* the reaction iPr-amd* + NH3* → HiPr-amd* + NH2* on Cu(111), HiPr-amd: N,N'-diisopropylacetamidine, iPr-amd: N,N'-diisopropylacetamidinate: harmonic transition-state theory on RPBE//rev-vdW-DF2 log10 of the forward rate constant in s⁻¹ (200 °C, per site at unit coverages) 2.7, log10 of the forward rate constant in s⁻¹ (300 °C, per site at unit coverages) 4.2, log10 of the forward rate constant in s⁻¹ (400 °C, per site at unit coverages) 5.3, log10 of the backward rate constant in s⁻¹ (300 °C, per site at unit coverages) 6.4
* Cl_O in low-density a-InGaZnO<sub>4</sub> (5.24 g/cm³), in place of an O atom that had two Ga neighbors at 1.82 and 1.89 Å and one Zn neighbor at 2.03 Å: r2SCAN meta-GGA (remark: a learned potential made the glass; not checked against measurements; one site in one model) transition level below conduction band (+1/-1) -0.53 eV
* amorphous Ga-Zn oxide (Ga:Zn = 1:2), O atom (bonded to 2 Ga and 1 Zn; to 2 Ga and 2 Zn without the defect; 2.45 Å from the defect) at an O vacancy holding one H (charge +1; as H on metal; the missing O was bonded to 1 Ga and 3 Zn; nearest metals Ga at 1.8 Å, Zn at 1.9 Å, Zn at 2.4 Å, Zn at 3.0 Å and Zn at 3.2 Å): LAK on r²SCAN geometries (remark: such values missed their lab check; a learned potential made the glass) quadrupole coupling C_Q of ¹⁷O 5.11 MHz
* gaseous ReO3(OEt): PBE0-D3(BJ) shortest Re-O distance (centre to ligand) 1.692 Å, longest Re-O distance (centre to ligand) 1.835 Å, intrinsic atomic orbital charge on the central Re 2.10 e, Bader charge on the central Re 2.94 e